Computed values

At the PBEsol level, K2Ir4BP3 (space group P4mm) shows a crystal density of 8.28 g cm⁻³ and an electronic density of states at the Fermi level N(EF) of 0.52 per eV per atom.